Simulation summary

HSE06@PBE run on 2H-WTe2 (space group P6_3/mmc, #194), freestanding sheet, 2-layer finished: electron affinity = 3.30 eV
PW91 run on α-WSi2, (0 0 1) surface plane, film 11.7 angstroms in thickness (remark: doubtful: it includes the strain energy of another functional's geometry) finished: surface energy = 2.44 J/m2